The (10-12) face of BaCu₂ intermetallic (space group #191) was studied in r2SCAN, where its specific surface energy equals 0.75 J/m^2.
LiBeN (space group P21/c) was studied in r2SCAN, where its total magnetic moment per atom equals 0.00 μB per atom.